Computed values

Task: estimate the r²SCAN+rVV10 result for the (0001) facet of D019 Co3Pt (space group P63/mmc, no. 194) (6.1 Å thick film).
Answer: work function 5.00 eV

Q: What does DFT-HSE06 give for the (1 0 0) facet of Au4 Ce1 Zn2 (space group I4/mmm, no. 139) (3.5 Å thick film)?
A: The work function is 4.66 eV.

Q: What does DFT-PBEsol give for the (1 1 0) facet of Co1 Fe3 Ni1 Pt1 (space group P4mm, no. 99) (3.7 Å thick film)?
A: The work function is 4.92 eV.

Q: What does HISS give for the (100) surface of Nb5W2 (space group I4/mmm) (8.0 Å film)?
A: The work function is 3.69 eV.